Simulation summary

We ran r2SCAN+D3(BJ) on Mo1 S1 Te1 in R3m, No. 160 and found that its atomic volume is 21.1 Å³/atom.
We ran PBE+D3(BJ) on Br1 Sb1 Zn2 in P3m1, No. 156 (uniaxial [1-100] strain of +2%) and found that its electronic density of states near the Fermi level (within about 0.2 eV) is 0.133 states/eV per atom, its strain-induced change in total energy is -0.805 meV per atom and its uniaxial stress σ (positive in tension) is -0.221 GPa.
We ran LDA on GeSiO4 in C2/m (remark: doubtful: it includes the strain energy of another functional's geometry) and found that its heat of formation is -2.52 eV/atom.
When AgZn2OH3 in P4/mmm is calculated with MACE-MPA-0 (machine-learned potential), the heat of formation is -0.03 eV/atom.
When Re in P63/mmc (+2% uniaxial strain along [0001]) is calculated with PET-MAD-S 1.6 (machine-learned potential), the strain-induced change in total energy is 8.626 meV per atom and the uniaxial stress σ (positive in tension) is 9.443 GPa.
We ran PBE on La1 Ni2 Zn1 in P63/mmc, No. 194 (remark: doubtful: it includes the strain energy of another functional's geometry) and found that its heat of formation is -0.31 eV/atom.
When As1 Cl1 Ti1 in P3m1, No. 156 (under biaxial strain of +1% in the (0001) plane) is calculated with PBE+D3(BJ), the lattice strain Δd/d0 of the (0001) planes is -0.438 %.
Experimentally, Ga1 P1 (F-43m) has a shear modulus of 56.5 GPa. Experimentally, Ga1 P1 (zincblende, F-43m) has a Young's modulus of 142.9 GPa (isotropic polycrystal average). We ran optB88-vdW on Ga1 P1 in P63/mmc, No. 194 and found that its Voigt–Reuss–Hill shear modulus is 20.75 GPa, its isotropic Young's modulus in the Voigt–Reuss–Hill (VRH) scheme is 53.39 GPa, its C11 is 183.9 GPa, its C12 is 78.09 GPa and its C13 is 4.86 GPa.
We ran PBEsol on Co1 Mn7 in Cmmm, No. 65 and found that its electronic density of states near the Fermi level (within about 0.2 eV) is 1.583 states/eV per atom, its spin polarisation in the vicinity of the Fermi level is 72.30 % and its highest spin moment of any atom is 2.107 μ_B.
We ran WC on rocksalt NbC in Fm-3m, No. 225 and found that its electronic density of states near the Fermi level (within about 0.2 eV) is 0.361 states/eV per atom and its average Fermi velocity is 8.188 10⁵ m/s.
We ran MACE-MPA-0 (machine-learned potential) on TaNb3C4 in Cmmm (-2% biaxial strain in the (001) plane) and found that its strain-induced change in total energy is 19.00 meV per atom and its average in-plane normal stress (+ tensile, − compressive) is -13.74 GPa.
When Ga2AlBN4 in Cm (at 6 GPa) is calculated with rVV10, the maximum first-shell N–neighbour separation r_max is 1.828 angstrom and the volume strain εV is -15.42 %.
When Cu1 Fe6 Sn4 in R-3m, No. 166 is calculated with PET-OMat-S (machine-learned potential), the heat of formation is 0.15 eV/atom.
We ran mBJ on tetragonal BaTiO3 in P4mm, No. 99 (with the lattice vectors of PbTiO3) (remark: doubtful) and found that its hole conductivity effective mass (directional harmonic mean) is 1.436 m₀.
When Nb3 S8 V1 in Pmm2, No. 25 is calculated with PBE+D3(BJ), the mass per unit volume is 4.443 g/cm^3, the average distance from each atom to its closest neighbor is 2.428 angstrom, the lattice parameter a is 3.273 angstrom, the cell length b is 11.81 angstrom, the lattice parameter c is 5.664 angstrom and the average nearest-neighbor distance at the 6-coordinate Nb site is 2.459 angstrom.
When Cu1 Mo1 Ni1 in P3m1, No. 156 is calculated with PET-OMat-S (machine-learned potential), the heat of formation is 0.19 eV/atom.